Simulation summary

We ran HSE06 on r2SCAN geometries on a Ga atom (bonded to 4 O; to 5 O without the defect; 3.00 Å from the defect) at interstitial H (charge -1; as H on metal; nearest metals In at 1.9 Å, In at 2.0 Å, Ga at 3.0 Å, Ga at 3.2 Å and In at 3.4 Å) in amorphous InGaZnO_x (In/Ga/Zn molar ratio 2/3/1) (remark: such values missed their lab check; a learned potential made the glass; the structure isn't a minimum in HSE06; usually not the lowest form at this charge) and found that its ⁷¹Ga quadrupole coupling constant (C_Q) is -14.0 MHz. We ran DFT (r2SCAN) on a Ga atom (with a share of the trapped electrons; neighbours O at 1.92, 1.94 and 2.05 Å; nearest metal In at 2.87 Å; 2.45 Å from the defect) at interstitial H (charge -1; as a hydroxyl; nearest metals Ga at 2.4 Å, Ga at 2.5 Å, In at 2.6 Å, In at 2.7 Å and Zn at 3.2 Å) in amorphous InGaZnO_x (In/Ga/Zn molar ratio 3/1/2) (remark: such values missed their lab check; a learned potential made the glass; it may ionize in a larger cell; metals trap two of the electrons, and in HSE06 such forms are almost never as stable as charge +1) and found that its ⁷¹Ga quadrupole coupling constant (C_Q) is 14.2 MHz and its asymmetry η$_{Q}$ of the quadrupole coupling tensor is 0.14. When a Ga atom (bonded to 4 O; 3.59 Å from the defect) at an O vacancy holding one H (charge +1; as H on metal; the missing O was bonded to 2 Ga and 1 Zn; nearest metals Ga at 1.6 Å, Zn at 2.4 Å, Ga at 2.4 Å, Ga at 3.1 Å and Ga at 3.1 Å) in amorphous Ga-Zn-O with Ga:Zn = 2:1 is calculated with LAK on r2SCAN geometries (remark: such values missed their lab check; a learned potential made the glass), the ⁷¹Ga quadrupole coupling constant (C_Q) is 10.8 MHz. When a Ga atom (bonded to 5 O; 3.99 Å from the defect) at an O vacancy with one H 2.1 Å away (charge -1; as H on metal; the missing O was bonded to 1 Ga and 3 Zn; the metals nearest to the vacant site are Ga at 1.7 Å, Zn at 1.8 Å, Zn at 2.0 Å, Zn at 2.6 Å and Zn at 2.7 Å) in InGaZnO$_{4}$ (amorphous, quench rate = 270 K/ps) is calculated with LAK on r2SCAN geometries (remark: such values missed their lab check; a learned potential made the glass; it may ionize in a larger cell; metals trap two of the electrons, and in HSE06 such forms are almost never as stable as charge +1; includes a lasting rearrangement of the glass), the ⁷¹Ga quadrupole coupling constant (C_Q) is 14.7 MHz. When a Ga atom (bonded to 4 O; 3.59 Å from the defect) at an O vacancy with one H 2.2 Å away (charge -1; as H on metal; the missing O was bonded to 2 Ga and 1 Zn; the metals nearest to the vacant site are Ga at 1.4 Å, Ga at 1.6 Å, Zn at 2.4 Å, Ga at 2.7 Å and Zn at 3.1 Å) in amorphous Ga-Zn-O with Ga:Zn = 5:1 is calculated with DFT (r2SCAN) (remark: such values missed their lab check; a learned potential made the glass; metals trap two of the electrons), the ⁷¹Ga quadrupole coupling constant (C_Q) is -7.0 MHz and the asymmetry η$_{Q}$ of the quadrupole coupling tensor is 0.31. When a Ga atom (bonded to 4 O; 3.72 Å from the defect) at an O vacancy holding one H (charge +1; as H on metal; the missing O was bonded to 1 In, 1 Ga and 1 Zn; nearest metals Ga at 1.9 Å, In at 2.2 Å, Zn at 2.2 Å, Ga at 3.4 Å and Ga at 3.6 Å) in amorphous InGaZnO_x (In/Ga/Zn molar ratio 1/4/1) is calculated with DFT (r2SCAN) (remark: such values missed their lab check; a learned potential made the glass), the ⁷¹Ga quadrupole coupling constant (C_Q) is 12.3 MHz and the asymmetry η$_{Q}$ of the quadrupole coupling tensor is 0.65. We ran DFT (r2SCAN) on a Ga atom (neighbours O at 1.95, 1.95, 1.97, 1.97 and 2.08 Å; H at 1.74 Å; nearest metal In at 2.78 Å; 1.74 Å from the defect) at an O vacancy holding one H (charge -1; as H on metal; the missing O was bonded to 2 In and 1 Ga; nearest metals Ga at 1.8 Å, In at 2.0 Å, In at 2.4 Å, In at 3.4 Å and In at 3.5 Å) in amorphous In-Ga-O with In:Ga = 2:1 (remark: such values missed their lab check; a learned potential made the glass; it may ionize in a larger cell; metals trap two of the electrons, and in HSE06 such forms are almost never as stable as charge +1; includes a lasting rearrangement of the glass) and found that its ⁷¹Ga quadrupole coupling constant (C_Q) is 9.3 MHz and its asymmetry η$_{Q}$ of the quadrupole coupling tensor is 0.71. We ran DFT (r2SCAN) on a Ga atom (bonded to 5 O; 3.94 Å from the defect) at an O vacancy holding two H (charge +2; as one H on metal and a hydroxyl; the missing O was bonded to 3 Ga; nearest metals Ga at 1.9 Å, Ga at 2.3 Å, Ga at 2.5 Å, Ga at 2.7 Å and Ga at 2.9 Å) in a-Ga$_{2}$O$_{3}$ (remark: such values missed their lab check; a learned potential made the glass) and found that its ⁷¹Ga quadrupole coupling constant (C_Q) is -7.2 MHz and its asymmetry η$_{Q}$ of the quadrupole coupling tensor is 0.20. When a Ga atom (bonded to 4 O at 1.83 to 1.92 Å) in amorphous In-Ga oxide (In:Ga = 1:5) (defect-free, quenched sample 7) is calculated with LAK on r2SCAN geometries (remark: such values missed their lab check; a learned potential made the glass), the ⁷¹Ga quadrupole coupling constant (C_Q) is 20.0 MHz. When a Ga atom (bonded to 4 O; 2.82 Å from the defect) at interstitial H (charge -1; as H on metal; nearest metals Zn at 1.7 Å, Ga at 1.8 Å, Zn at 2.6 Å, Ga at 2.7 Å and Zn at 2.7 Å) in amorphous Ga-Zn oxide (Ga:Zn = 1:1) is calculated with HSE06 on r2SCAN geometries (remark: such values missed their lab check; a learned potential made the glass; usually not the lowest form at this charge), the ⁷¹Ga quadrupole coupling constant (C_Q) is -23.5 MHz. When a Ga atom (bonded to 4 O; 3.26 Å from the defect) at an O vacancy holding one H (charge +1; as H on metal; the missing O was bonded to 4 In; nearest metals In at 2.0 Å, In at 2.2 Å, In at 2.2 Å, In at 2.3 Å and Ga at 3.3 Å) in amorphous InGaZnO_x (In/Ga/Zn molar ratio 3/2/1) is calculated with HSE06 on r2SCAN geometries (remark: such values missed their lab check; a learned potential made the glass), the ⁷¹Ga quadrupole coupling constant (C_Q) is -19.4 MHz. We ran r2SCAN with semicore states on a Ga atom (bonded to 4 O at 1.82 to 1.88 Å) (the lower in coupling of 2 such) in amorphous InGaZnO_x (In/Ga/Zn molar ratio 1/2/1) (defect-free, melt-quenched sample 7) (remark: such values missed their lab check; a learned potential made the glass) and found that its ⁷¹Ga quadrupole coupling constant (C_Q) is -22.3 MHz. When a Ga atom (bonded to 4 O; 3.44 Å from the defect) at interstitial H (charge +1; as a hydroxyl; nearest metals Ga at 2.4 Å, In at 2.5 Å, In at 2.5 Å, Zn at 2.7 Å and Ga at 2.9 Å) in amorphous InGaZnO_x (In/Ga/Zn molar ratio 1/3/2) is calculated with DFT (r2SCAN) (remark: such values missed their lab check; a learned potential made the glass), the ⁷¹Ga quadrupole coupling constant (C_Q) is -11.9 MHz and the asymmetry η$_{Q}$ of the quadrupole coupling tensor is 0.20. We ran LAK on r2SCAN geometries on a Ga atom (bonded to 4 O at 1.82 to 1.90 Å) in amorphous In-Ga-O with In:Ga = 1:1 (defect-free, melt-quenched sample 7) (remark: such values missed their lab check; a learned potential made the glass) and found that its ⁷¹Ga quadrupole coupling constant (C_Q) is -14.4 MHz. We ran HSE06 on r2SCAN geometries on a Ga atom (neighbours O at 1.82, 1.85 and 1.89 Å; H at 1.55 Å; nearest metal Zn at 2.97 Å; 1.55 Å from the defect) at an O vacancy holding two H (charge 0; as two H on metals; the missing O was bonded to 2 Ga and 1 Zn; nearest metals Zn at 1.7 Å, Ga at 2.3 Å, Ga at 2.3 Å, Zn at 3.4 Å and Ga at 3.4 Å) in amorphous Ga-Zn-O with Ga:Zn = 1:2 (remark: such values missed their lab check; a learned potential made the glass) and found that its ⁷¹Ga quadrupole coupling constant (C_Q) is -18.6 MHz and its asymmetry η$_{Q}$ of the quadrupole coupling tensor is 0.68. We ran LAK on r2SCAN geometries on a Ga atom (bonded to 4 O; 3.28 Å from the defect) at an O vacancy with one H 2.9 Å away (charge -1; as H on metal; the missing O was bonded to 1 Ga and 2 Zn; the metals nearest to the vacant site are Ga at 1.5 Å, Zn at 1.7 Å, Zn at 1.8 Å, Zn at 2.7 Å and Ga at 3.3 Å) in amorphous In-Ga-Zn oxide (In:Ga:Zn = 1:3:6) (remark: such values missed their lab check; a learned potential made the glass; metals trap two of the electrons, and in HSE06 such forms are almost never as stable as charge +1) and found that its ⁷¹Ga quadrupole coupling constant (C_Q) is 26.3 MHz.